{"compound": "Pb8SeS5Te2", "space_group": "Fmm2", "method": "hybrid DFT (HSE06)", "remark": "doubtful: the cell's symmetry or starting geometry may have kept it from a lower structure", "E_mix (ref. Pb₄Se₃Te and Pb₄S₃Te, both Fmmm) [meV atom⁻¹]": 3.554}